Within LDA, monoclinic Bi2SSeTe in P2/m, #10 (remark: doubtful: it includes the strain energy of another functional's geometry) is found to have a total energy with respect to the R3m configuration with 100% unlike-atom pairs of 2.561 meV per atom.
Y2ScGaAlN5 in Cm was studied in PBEsol, where its volume per atom equals 11.7 Å3/atom.